Calculated properties

| compound | symmetry | system | theory | E_form [eV/atom] | experiment |
|---|---|---|---|---|---|
| Ni3Ta7O20 | Cmmm | - | r2SCAN | -2.68 | - |
| monoclinic Ca3Sc8ThO16 | Pm | - | r2SCAN | -3.63 | - |
| triclinic Ca17CuMo5ReO36 | P1 | non-spin-polarized | r2SCAN | -2.83 | - |
| trigonal dicopper selenide | P-3m1 | - | r2SCAN | -0.11 | Cu2Se (α): formation enthalpy -59.3 kJ/mol (298.15 K, direct synthesis calorimetry) |
| monoclinic In2SbSe2 | C2/m | - | r²SCAN+rVV10 | -0.52 | - |
| HgBeTe2 | P42/m | - | r²SCAN+rVV10 | -0.19 | - |
| cubic AgIrO3 | F-43m | - | r2SCAN | -0.62 | - |
| trigonal Sc8Co12ZnSi3 | P-3m1 | - | r2SCAN | -0.46 | - |
| orthorhombic cesium thioantimonate(V) | Pnma | - | r2SCAN | -1.12 | - |
| orthorhombic BaCuZnPTe | Pnma | - | HSE06+D3 | -0.91 | - |
| triclinic MnZn5In11AlSn6Sb24 | P1 | - | r²SCAN+rVV10 | -0.13 | - |
| rhombohedral neodymia | R-3c | - | r2SCAN | -3.57 | Nd2O3 (A-type (hexagonal), P-3m1): formation enthalpy -1808 kJ/mol, or -3.7481 eV/atom (298.15 K, combustion calorimetry) |
| rhombohedral Li3Sb(OH)6Cl2 | R-3m | - | r²SCAN+rVV10 | -1.52 | - |
| RaHfN2 | Pna21 | - | r2SCAN | -1.43 | - |
| monoclinic LiLaYTaO6 | Pc | - | r2SCAN | -3.40 | - |
| hexagonal NdPt3Be2 | P6/mmm | - | r2SCAN | -1.03 | - |
| tetragonal AlNbCl8 | P41 | - | r²SCAN+rVV10 | -1.66 | - |
| Mg4Co2TiO8 | I4/mmm | - | r2SCAN | -2.52 | - |
| trigonal Sr7Al2Se9 | P312 | - | r²SCAN+rVV10 | -1.97 | - |
| orthorhombic CsLiAl3SbTe4 | Pmm2 | - | optB86b-vdW | -0.63 | - |
| trigonal Li3ScI6 | P31m | - | r2SCAN | -1.34 | - |
| monoclinic TiWO4 | P21/c | - | r2SCAN | -2.69 | - |
| cubic SrPt | Fm-3m | - | r2SCAN | -0.69 | - |
| hexagonal TaMo2C3 | P63/mmc | - | r2SCAN | -0.28 | - |